Computed values

4H-SiC (P63mc), F on C's site, 4H polytype, charge +3, on the C site with 4 Si at 1.88 to 1.90 Å, atom: C with 4 Si at 1.81 to 1.94 Å, 3.2 Å from the defect | r2SCAN | net Bader charge on C in the ground state -2.71 e | change in C Bader charge relative to the perfect crystal 0.02 e
amorphous Si3N4 with 4.3 NH2 and 4.3 NH per nm², Mo(CO)6 adsorbed on a full inhibitor layer of acetic acid (bound by AcOH + NH2* → C2H3O2* + NH3; 4.3 per nm²), 1.16 nm² cell | transition-state theory on optB88-vdW//r2SCAN+rVV10 (remark: not checked against measurements; one patch of a glass that a learned potential made; the slab has a lower form; with estimated vibrations) | E<sub>a</sub>(molecular desorption, 250 °C) in the Arrhenius rate law 0.66 eV | decadic logarithm of the molecular desorption rate constant in s⁻¹ at 150 °C 8.5 | decadic logarithm of the molecular desorption rate constant in s⁻¹ at 250 °C 10.0 | decadic logarithm of the molecular desorption rate constant in s⁻¹ at 350 °C 11.0
HBr adsorption complex on an isolated two-dimensional WS<sub>2</sub> single layer, not dissociated, surface concentration 0.72E14 cm-2 | ωB97M-V//r2SCAN+rVV10 (remark: not checked against measurements) | adsorption energy, defined as E(adsorbate/surface) − E(surface) − E(free adsorbate) -0.18 eV
α-cristobalite SiO<sub>2</sub>(101) surface with 4.9 single silanols/nm², etch step (*O)3Si(OCH3) + HF(g) → (*O)3SiF + CH3OH(g) (HF replacing OCH3), simulation cell of 1.63 nm² | rev-vdW-DF2//r2SCAN+rVV10 (remark: r2SCAN+rVV10 missed its lab check on barriers) | intrinsic activation barrier (referenced to the adsorbed reactants) 1.13 eV | relative TS energy (separated reactants = 0) 0.44 eV | reverse activation barrier with respect to the adsorbed final state 1.27 eV
bare RuAl(110), surface Al atom (bonded to 6 Ru and 4 Al, and to Ru of the adsorbate; 0.3 Å below the adsorbate-free surface's top heavy atom) beside intact adsorbed (benzene)(1,3-cyclohexadiene)ruthenium, coverage 1.00 per nm² | r2SCAN+rVV10 (remark: partly dissociated, with a bond stretched by over 18%; at best metastable, as a reacted form is lower) | Al-Ru bond length (min) 2.39 Å | maximum Al–Ru bond length 2.67 Å | shortest Al–Al bond length 2.69 Å | maximum Al–Al bond length 2.95 Å | aluminum–ruthenium bond distance to the adsorbate 2.36 Å
low-density amorphous InGaZnO<sub>4</sub> (5.24 g/cm³), O atom (neighbours In at 2.13 Å (which has 5 O), In at 2.15 Å (6 O), In at 2.16 Å (6 O)), quenched sample no. 2, free of defects | LAK ΔSCF on r2SCAN geometries (remark: not checked against measurements; a learned potential made the glass) | ΔE<sub>B</sub>(O 1s) with respect to the pristine-film O average -0.63 eV
GeCl<sub>2</sub>(NSi<sub>2</sub>H<sub>6</sub>)⁺ + Cl + 2e⁻ channel in electron ionization of gaseous GeCl<sub>3</sub>(NSi<sub>2</sub>H<sub>6</sub>) | PBE0-D3(BJ)//ωB97X-D3(BJ) (remark: not checked against measurements) | thermochemical threshold E<sub>th</sub>(0 K) 11.40 eV
SrNiIn<sub>4</sub> (Cmcm), relaxed using the r2SCAN functional, a the shortest axis and b the longest | r2SCAN+SOC + Boltzmann transport with a constant mean free path (remark: the same calculation in r2SCAN missed its lab check) | ordinary Hall coefficient for B ∥ a and ω<sub>cτ</sub> ≪ 1 at 295 K (R<sub>H</sub> < 0 for electrons) -1.61 ×10⁻¹⁰ m³/C | ordinary Hall coefficient R<sub>0</sub> at 295 K in a weak field parallel to b (negative for electron-like carriers) 0.019 ×10⁻¹⁰ m³/C | 295 K low-field ordinary Hall coefficient (B along c, electrons negative, holes positive) 2.10 ×10⁻¹⁰ m³/C | directionally averaged low-field Hall coefficient R<sub>0</sub> at T = 295 K 0.172 ×10⁻¹⁰ m³/C